Within TASK on r2SCAN geometries, the monoclinic β polymorph of Ga2O3 (C2/m) with Ga-site Hf doping (site fraction 4.17%, dopant density 1.6×10²¹/cm³) (r2SCAN cell dimensions of the dopant-free crystal, periodic neutral dopants on 6-coordinate sites with O ligands, local point group m, spin-orbit effects excluded) (remark: not checked against measurements) is found to have a centre of the Hf d level in the conduction band measured from the top of the valence band of 6.76 eV, an offset from the valence band maximum to the low-energy edge of the hafnium d resonance in the conduction band of 6.23 eV, a high-energy edge of the hafnium d level in the conduction band, measured from the top of the valence band of 7.11 eV, an occupancy of the Hf d level in the conduction band of 0.0 % and a Hf-projected weight of the Hf d resonance in the conduction band of 58 %.